According to ωB97M-V//r2SCAN+rVV10, the reaction O-Co(C5H5)* + H2O → O-Co(OH)* + CpH (co-reactant's ligand exchange; following O-H* + CoCp2 → O-Co(C5H5)* + CpH; the grafted Co is bonded to one O and one OH of the surface) on OH-terminated α-cristobalite SiO₂(101), 4.9 single SiOH/nm² (periodic surface cell, 1.63 nm²) (remark: r2SCAN+rVV10 missed its lab check on barriers; a spin crossing wasn't calculated; the reference surface isn't in its lowest form; the reference surface relaxed to a lower form) has a relative energy of the transition state (zero = separated reactants) of 0.54 eV and an activation energy of the reverse reaction starting from the adsorbed products of 0.46 eV.